Computed values

W2Rh3Co3 (Amm2), uniaxial strain ε = +3% along [001] | PBEsol | DOS within ~0.2 eV of E_F: 0.682 states/eV per atom | spin polarization around the Fermi energy: -9.57 % | largest local spin magnetic moment μ_spin: 0.548 μB | tension-positive uniaxial stress: 10.87 GPa
MnVAsSb (P3m1) | SevenNet-l3i5 (machine-learned potential) | average volume per atom: 18.6 Å³ per atom